Computed values

The band of the bend of OH bonded to Si (mixed with the Si-O stretch of OH bonded to Si; motion of the slab's own bonds; one mode per cell) at the reacting site before the step O-H* + Hf(NMe2)4 → O-Hf(NMe2)3* + HNMe2 on Si₀.₅Ge₀.₅(100), dimers OH-terminated on Si and H-terminated on Ge, alternating sides along the row (1.2 nm² supercell) was studied in rev-vdW-DF2 (remark: not checked against measurements; one random arrangement of the alloy), where its infrared intensity (per cell, field normal to the surface) equals 8.4 km/mol.
The band of the bend of OH bonded to two Hf (the highest in wavenumber of 6 such; one mode per cell) at the reacting site after the step O-H* + TaCl5 → O-TaCl4* + HCl on hydroxylated (1̄11) surface of monoclinic HfO₂ with 2.3 terminal OH/nm² and 2.3 bridging OH/nm² (1.3 nm² supercell) was studied in r2SCAN+rVV10 (remark: not checked against measurements; the product may have lower forms), where its infrared intensity (per cell, field normal to the surface) equals 1.3 km/mol.
Within DFT-PBEsol, the band of the bend of SiH bonded to three Si (4 modes per cell) at the reacting site after the step SiH2Cl2(g) → SiH2Cl* + Cl* (at two bonded surface atoms (bare Si and bare Ge)) on otherwise H-covered Si(110) (1.3 nm² cell) (remark: not checked against measurements; the product may have lower forms; rough, from few k-points) is found to have an infrared intensity (per cell, summed over both in-plane directions) of 1100 km/mol.
Within DFT-PBEsol, the band of the bend of OH bonded to Si (the higher in wavenumber of 2 such; one mode per cell) at the reacting site after the step O-SiMe3* + ZnEt2 → O-ZnEt* + SiMe3Et (earlier: SiMe3(NMe2) binds at O-H and loses NMe2 as HNMe2) on hydroxylated (101) face of α-cristobalite SiO₂ with 4.9 OH nm⁻² present as single silanols (1.6 nm² supercell) (remark: not checked against measurements; the product may have lower forms) is found to have an infrared intensity (per cell, field normal to the surface) of 19 km/mol.
The band of the torsion of CH3 bonded to C (one mode per cell) at the reacting site after the step N-H* + Mo(NtBu)2(NMe2)2 → N-Mo(NtBu)2(NMe2)* + HNMe2 on (0001) surface of β-Si₃N₄ bearing 6.0 NH₂ and 6.0 NH per square nanometer (1.5 nm² supercell) was studied in rev-vdW-DF2 (remark: not checked against measurements; the product may have lower forms), where its infrared intensity (per cell, field normal to the surface) equals 0.1 km/mol.
The band of the bend of CH bonded to two C and Co (mixed with the C-C stretch of CH bonded to two C and Co; the highest in wavenumber of 6 such; 2 modes per cell) at the reacting site after the step CoCp(CO)2 → Co(C5H5)(CO)* + CO* on clean (0001) surface of ruthenium (1.0 nm² supercell) was studied in rev-vdW-DF2 (remark: not checked against measurements; the product may have lower forms), where its infrared intensity (per cell, field normal to the surface) equals 0.2 km/mol.
The band of the bend of OH bonded to two Al (mixed with the Si-O stretch of O bonded to two Al and Si; the higher in wavenumber of 2 such; 7 modes per cell) at the reacting site before the step O-SiMe3* + ZnEt2 → O-ZnEt* + SiMe3Et (earlier: SiMe3(NMe2) binds at O-H and loses NMe2 as HNMe2) on α-Al₂O₃(0001) (hydroxylated, bridging OH: 15.3 nm⁻²) (1.4 nm² supercell) was studied in rev-vdW-DF2 (remark: not checked against measurements), where its infrared intensity (per cell, field normal to the surface) equals 250 km/mol.
Within rev-vdW-DF2, the band of the antisymmetric deformation of CH3 bonded to Ga (mixed with the antisymmetric deformation of CH3 bonded to Ir; 4 modes per cell) at the reacting site after the step GaMe3 → GaMe2* + Me* on clean (111) surface of iridium (1.0 nm² supercell) (remark: not checked against measurements; the product may have lower forms) is found to have an infrared intensity (per cell, field normal to the surface) of 0.2 km/mol.